Simulation summary

Calculations on Bi-site Ge (5-fold site) in Ba$_2$Ag$_4$Bi$_3$Sb in C222, #21 (1/9 substitution) with LDA (remark: doubtful: it includes the strain energy of another functional's geometry) yield a ΔE$_{sub}$ of 0.00 eV.
Calculations on Cs$_3$CoH$_6$ in Fm$\bar{3}$m, #225 with r²SCAN yield a ΔE$_f$ of -0.27 eV atom⁻¹.
With GGA-PBEsol, we obtain for the neutral Al vacancy (site 3 of 3) in Ga$_3$Al$_3$P$_4$As$_2$ in P3m1, #156 (48-atom supercell, referenced to the pure elements) (remark: doubtful) a defect formation energy of 3.68 eV.
Calculations on the (001) facet of VP$_4$ in C2/m, #12 (14.6 Å thin film) with r2SCAN+rVV10 (remark: doubtful: it includes the strain energy of another functional's geometry) yield a surface energy σ of 1.65 J/m^2.
With r2SCAN+D3(BJ)-ATM, we obtain for TiAu3Zn2 in P4/mmm a magnetization M of 0.17 μB per atom.
With LDA, we obtain for the (100) facet of W$_2$RuPt in I4/mmm, #139 (3.9 Å thin film) a theoretical band gap of 0.00 eV.
With GGA-PBEsol, we obtain for Ti$_3$Ir$_2$NiInAl$_2$ in Amm2, #38 a D(E) averaged from about 0.2 eV below to about 0.2 eV above E$_F$ of 0.384 states/eV per atom, a G$_H$ of 85.44 GPa, a VRH Young's modulus of 220.6 GPa, a Poisson's ratio (Voigt–Reuss–Hill average) of 0.291, a longitudinal wave speed c$_L$ in a polycrystal of 5.597 km/s and a polycrystalline shear wave velocity of 3.038 km/s.
Calculations on Cu-site Ir in 2H-ScCuO$_2$ in P6$_3$/mmc, #194 (1/8 substitution) with HSE yield a theoretical ε(lowest unoccupied) − ε(highest occupied) of 1.530 eV and a total spin moment per cell of 2 Bohr magnetons.